DFT results

r²SCAN gives CaLa2Y6 [P-1] a maximum local spin magnetic moment μ_spin within a sphere of 0.40 μ_B.
r²SCAN gives ZrMoMn [Imma] a shear modulus of 65.3 GPa, a Young's modulus of elasticity of 171 GPa, a Poisson's ratio (μ) of 0.31, a D_calc of 7.91 g/cm³, a bulk modulus of elasticity of 148 GPa and a universal anisotropy index (5G_V/GR + KV/KR − 6) of 0.26.
r²SCAN predicts that Mg2ZrIr3 [Cmmm] (remark: metallic, and in good metals electrons carry most of the heat) has a B/G ratio of 1.98, a longitudinal wave speed cL of 4.83 km s⁻¹, a speed of sound (transverse waves) of 2.65 km s⁻¹, a Debye sound velocity vD of 2.96 km s⁻¹, a Debye temperature θD of 351 K and a κ_min of 0.90 W/mK.
r²SCAN gives Sc5Ga4 [C2/m] a mean Sc Bader volume of 13.3 Å3 and a mean Ga Bader volume of 29.2 Å3.
r²SCAN predicts that BaAu5 [R32] has a DOS at EF with SOC of 0.28 per eV per atom.
r²SCAN+rVV10 gives Cs2NaCaBr5 [Cmc21] a mean Cs Bader volume of 38.1 Å3, a mean Na Bader volume of 10.6 Å3, a mean Ca Bader volume of 14.3 Å3 and a mean Br Bader volume of 44.4 Å3.
r²SCAN+U predicts that CaLaFeVO6 [P1] has a VB1–VB2 splitting in the spin channel of the VBM of 0.01 eV.
r²SCAN predicts that ordered LaIn2.5Ga0.5 [Amm2] has a principal component of the electric field gradient at the gallium site of 0.58 ×10²¹ V/m², a Ga quadrupolar asymmetry parameter ηQ of 0.60, a magnitude of the Ga quadrupole coupling constant of 2.41 MHz and a highest pure quadrupole resonance frequency of gallium of 1.27 MHz.
HSE06 gives RbInUBr6 [P-31c] a computed E_gap of 2.52 eV.
r²SCAN gives Au4In3Sb3 [P3m1] a compression modulus of 78 GPa.
r²SCAN predicts that BaNi2Rh [R-3m] has a principal component of the electric field gradient at the barium site of -17.1 ×10²¹ V/m², a Ba quadrupolar asymmetry parameter ηQ of 0.00, a magnitude of the Ba quadrupole coupling constant of 97.7 MHz, a highest pure quadrupole resonance frequency of barium of 48.9 MHz, a principal component of the electric field gradient at the nickel site of -0.91 ×10²¹ V/m² and a Ni quadrupolar asymmetry parameter ηQ of 0.00.
r²SCAN predicts that Pb(N3)Cl [P21/m] has an elastic stiffness C44 of 29.4 GPa, an elastic stiffness C55 of 16.5 GPa, an elastic stiffness C66 of 26.0 GPa, an elastic stiffness C15 of -7.6 GPa, an elastic stiffness C25 of 1.4 GPa and an elastic stiffness C35 of -4.8 GPa.
r²SCAN gives BaCu3Zn2 [Cmcm] a mean Ba Bader volume of 26.4 Å3, a mean Cu Bader volume of 17.2 Å3 and a mean Zn Bader volume of 15.6 Å3.
r²SCAN predicts that Ni15AlSi4 [P4/mmm] has a bulk resistivity times mean free path along the axis where the product is largest of 39.1 ×10⁻¹⁶ Ω m² and a charge-current spin polarization Pj of 16 %.
r²SCAN+rVV10 gives FrCl4F [C2/m] a computed minimum direct band gap of 2.66 eV, a computed Eg (with SOC) of 2.61 eV and a computed smallest direct gap including spin–orbit coupling (SOC) of 2.64 eV.
r²SCAN gives Sr2ZrTiO6 [Fm-3m] an elastic stiffness C11 of 345 GPa, an elastic stiffness C12 of 93.7 GPa and an elastic stiffness C44 of 92.6 GPa.
r²SCAN+U+rVV10 gives francisite-type BiCu3O2(SeO3)2I a principal component of the electric field gradient at the iodine site of -16.3 ×10²¹ V/m², an I quadrupolar asymmetry parameter ηQ of 0.25, a magnitude of the I quadrupole coupling constant of 272 MHz and a highest pure quadrupole resonance frequency of iodine of 80.5 MHz.
r²SCAN gives La5Pt2 [C2/c] a magnetic polarization J of 0.026 T and a spin polarization at the Fermi level of 10 %.
r²SCAN predicts that HfMoCr [Imma] has an average volume per atom of 16.7 Å³ per atom.
r²SCAN gives Bi2(SO4)3 [P21/c] a ⟨q_Bader⟩(Bi) of 2.23 e, a ⟨q_Bader⟩(S) of 4.09 e and a ⟨q_Bader⟩(O) of -1.39 e.
r²SCAN+U shifted to the HSE06 gap gives Ac3Al2MoO9 [P-3m1] a photon energy hν at the 1 per micron onset of direct absorption of 3.60 eV, a computed excess of the optical onset over the energy gap of 0.98 eV, a photon energy hν at the 10 per micron onset of direct absorption of 5.82 eV, a direct-transition absorption coefficient α(589 nm) of 0.00 per μm and an ideal solar cell efficiency for a 0.5 μm thick absorber with direct absorption only of 1.3 %.
r²SCAN predicts that Cu2Ag5 [I4/mmm] has an average interband ε₂ between 800 and 2500 nm of 4.2.
r²SCAN gives Nd2US5 [Pnma] an enthalpy of formation of -2.21 eV atom⁻¹.
r²SCAN predicts that Au8InGe2 [C2/m] has an imaginary dielectric function ε2 (interband only) at 0.5 eV of 134, an imaginary dielectric function ε2 (interband only) at 0.75 eV of 90, an imaginary dielectric function ε2 (interband only) at 1 eV of 69, an imaginary dielectric function ε2 (interband only) at 1.25 eV of 51, an imaginary dielectric function ε2 (interband only) at 1.5 eV of 35 and an imaginary dielectric function ε2 (interband only) at 2 eV of 21.
HSE06 predicts that La3ScSe6 [Cmc21] has a computed E_gap of 2.74 eV.
r²SCAN predicts that SrSO4 [Cmcm] has an electron effective mass m* of 0.51 m_0.
r²SCAN predicts that Ru4ZnP2 [Pnma] has a principal component of the electric field gradient at the zinc site of -7.59 ×10²¹ V/m², a Zn quadrupolar asymmetry parameter ηQ of 0.85, a magnitude of the Zn quadrupole coupling constant of 22.4 MHz and a highest pure quadrupole resonance frequency of zinc of 6.06 MHz.
r²SCAN predicts that Ta6Rh5Pd [Immm] has an enthalpy of formation of -0.47 eV atom⁻¹.
r²SCAN+rVV10 shifted to the HSE06 gap gives FrICl2 [R-3m] a refractive index perpendicular to the c axis at 589 nm of 1.74 and a real part of the refractive index for E ∥ c at 589 nm of 2.47.
r²SCAN predicts that Ba3Au3Zn8 [Immm] has a mean Ba Bader volume of 28.9 Å3, a mean Au Bader volume of 28.5 Å3 and a mean Zn Bader volume of 19.6 Å3.
r²SCAN gives RbCrO3Cl [P21/c] an O 2p PDOS per atom integrated over occupied states of 4.6 and a centre of gravity of the occupied O 2p states with respect to the top of the valence band of -1.82 eV.
r²SCAN shifted to the HSE06 gap predicts that AgMnPaS4 [Imma] has a long-wavelength refractive index of 2.68, an optical dielectric constant of 7.20, a refractive index n (λ = 589 nm) of 3.28, a double refraction at long wavelengths of 0.159, a birefringence Δn at 589 nm of 0.337 and a photon energy hν at the 1 per micron onset of direct absorption of 2.04 eV.